Simulation summary

dipolar dissociation (DD) channel e⁻ + AlH$_2$F → H⁻ + [AlHF]⁺ + e⁻ (gas phase) by CCSD(T)//ωB97X-D3(BJ) (remark: not checked against measurements) → reaction threshold energy from thermochemistry at 0 K 10.59 eV